First-principles data

Crystal	Case	Functional	Remark	in-plane surface stress τ in the direction of the 5.18 Å cell vector (positive in tension) [N/m]	Surface stress perpendicular to the 5.18 Å cell edge (tensile positive) [N/m]	Magnitude of the surface shear stress along the 5.18 Å cell edge [N/m]
a free-standing (-101) film of 8 cation layers cut from monoclinic (P21/c) HfO2	with 1 × (O replaced by 2 F) on each face per 35 Å² cell	r2SCAN+rVV10	not checked against measurements	0.74	2.23	0.01